With r2SCAN, we obtain for a ScAg$_{4}$ contact on H-terminated diamond (001) an energy per unit interface area of 1.34 J/m².

Calculations on an Yb$_{3}$Si$_{5}$ contact on AlSb (001) with r2SCAN yield an energy per unit interface area of 0.74 J/m².

With r2SCAN, we obtain for Ni2In on InAlP2(001) an energy per unit interface area of 0.31 J/m².

Calculations on a LuSi contact on GaN (000$\bar{1}$) with r2SCAN yield an energy per unit interface area of 0.37 J/m².

With r2SCAN, we obtain for LaPt2 on InGaP2(110) an energy per unit interface area of 0.17 J/m².

Calculations on an Yb$_{3}$Ge$_{5}$ contact on InP (110) with r2SCAN yield an energy per unit interface area of 0.00 J/m².

With r2SCAN, we obtain for WB2 on H-terminated diamond(001) an energy per unit interface area of 1.75 J/m².

Calculations on an ErPt$_{3}$ contact on Si (110) with r2SCAN yield an energy per unit interface area of -0.51 J/m².

With r2SCAN, we obtain for a EuSi$_{2}$ contact on Cd$_{2}$SeTe (001) an energy per unit interface area of -1.02 J/m².

Calculations on an YSi contact on InAlP$_{2}$ (001) with r2SCAN yield an energy per unit interface area of -1.17 J/m².

With r2SCAN, we obtain for a Ni$_{2}$In contact on InAlAs$_{2}$ (001) an energy per unit interface area of 0.59 J/m².

With r2SCAN, we obtain for an ErAs contact on α-Ga$_{2}$O$_{3}$ (0001) an energy per unit interface area of -2.48 J/m².